Simulation summary

| Crystal | Space group | System | Functional | Remark | Result |
|---|---|---|---|---|---|
| Al8Si | No. 139 | (301) facet | RPBE | on (301), next to Al | E_a(N2(g) dissociative adsorption, RPBE) 1.45 eV; RPBE dissociative adsorption energy of N2 (adjacent fragments) -1.88 eV |
| HgSe6S2 | C2 | - | r2SCAN+rVV10 | - | computed E_g 0.0 eV |
| Ag8HfNb7O24 | No. 146 | - | r²SCAN | - | computed E_g 0.0 eV |
| LaTa2O6 | No. 12 | (40-3) facet | r²SCAN | - | work function Φ 2.7 eV |
| LiMg14InSeS15 | No. 8 | - | HSE | - | magnetization M 0.0 μ_B/atom |
| Nb11ReB12 | No. 6 | - | r²SCAN | - | computed E_g 0.0 eV |
| Sc12Co2IrInSi2 | No. 71 | - | r²SCAN | - | theoretical density 4.65 g/cm3; energy relative to competing phases -1 meV atom⁻¹; cohesive energy 4.80 eV per atom; N(E_F) 0.20 per eV per atom |
| BaZrSn | No. 129 | - | r2SCAN+rVV10 | - | theoretical density 5.81 g/cm3; energy relative to competing phases 158 meV atom⁻¹; cohesive energy 4.42 eV per atom; N(E_F) 0.83 per eV per atom |
| Ta3Re3N | No. 227 | (110) facet | r²SCAN | - | surface energy per unit area 2.9 J m⁻² |
| TaNb2O4(PO4)2F | No. 14 | - | r2SCAN+rVV10 | - | K_0 69 GPa |
| Li3IrPd4Cd4In4 | No. 123 | (001) facet | RPBE | relaxed again to a volume 8% larger than its try's | ΔE_C (RPBE) 3.90 eV |
| Y6Mg6N4Se7Br2F2 | C2/m | (132) surface | r²SCAN | - | surface energy per unit area 0.6 J m⁻² |